First-principles data

Within ωB97X-D3(BJ), the gas-phase ligand exchange MoCp2Cl2 + AlH3 → MoHCpCl2 + AlH2Cp is found to have a bond length r(Mo–C) (reactant 1, reacting bond) of 2.22 Å, a Mayer bond index for the Mo-C bond that reacts in the first reactant of 2.61, a Hirshfeld atomic charge on molybdenum in reactant 1 of 0.50 e, a length of the reacting Al–H bond in the second reactant of 1.59 Å, a MBO(Al–H) for the reacting bond in the second reactant of 0.95 and a net atomic charge of Al in the second reactant from Hirshfeld analysis of 0.49 e.